With r2SCAN, we obtain for NiPd3Au4 in I4/mmm a magnitude of e²qQ/h at the Au site of 57.4 MHz and a highest Au NQR frequency of 30.7 MHz.